DFT results

Crystal  Space group  Method  Hill shear modulus [GPa]  Hill-averaged Young's modulus [GPa]  Highest Γ-point phonon frequency of the simulation cell [cm-1]  E_mix (ref. Hf2Au2In and Zr2Au2In, both P42/mnm) [meV/atom]  ν_VRH  Polycrystalline longitudinal sound velocity [km s⁻¹]
ordered Hf0.75Zr1.25Au2In  #38  MACE-MPA-0 (machine-learned potential)  41.24  111.5  186.2  -0.968  0.352  3.858